First-principles data

According to RPBE, Mn segregated to a substitutional site at the Σ5 (210)[001] STGB in fcc Cu (one Mn atom per 0.14 nm² of boundary, pulled along its normal at 0 K with the lateral lattice held, 30-site bicrystal 3.6 Å across at its narrowest with boundaries 12 Å apart, strain counted from the clean bicrystal's length, tension positive) has a normal stress at 0% elongation of -2.6 GPa, a normal stress at 3% elongation of 1.8 GPa, a normal stress at 6% elongation of 5.5 GPa, a normal stress at 9% elongation of 8.6 GPa, a normal stress at 12% elongation of 11.1 GPa and a normal stress at 15% elongation of 13.0 GPa.